First-principles data

Within DFT (r2SCAN), the (110) KRhIn3 surface (Pm-3m) is found to have a γ_surf of 0.62 J/m2.
The (001) surface of Y2MgNi2 (P4/mbm) (no spin) was studied in DFT (r2SCAN), where its γ_surf equals 1.36 J/m2.
Within r²SCAN+rVV10, the (001) surface of CsRu2Sb2 (I4/mmm) is found to have a γ_surf of 0.43 J/m2.
Within r²SCAN+rVV10, the (20-1) Cs2Cd2O3 surface (C2/m) is found to have a γ_surf of 0.71 J/m2.